| crystal | system | method | remark | ΔE$_{rem}$ (minimum over sites found, any ligands supplied by the surface) [eV] |
|---|---|---|---|---|
| mixed H/Br-terminated Si(100)-(2×1), made from the one-H-per-dimer-atom surface by replacing 6.8 H per nm² with Br | removal of one surface atom as SiBr4(g), 1.18 nm² cell | r2SCAN+rVV10 | not checked against measurements; an upper bound | 6.25 |
| Si0.5Ge0.5(100), with OH on each dimer's Si and H on its Ge, on alternate sides of the row, after replacing 1.6 OH per nm² by F | removal of one surface atom as SiF(g), 1.23 nm² cell | RPBE//r2SCAN+rVV10 | not checked against measurements; an upper bound; one random arrangement of the alloy | 4.54 |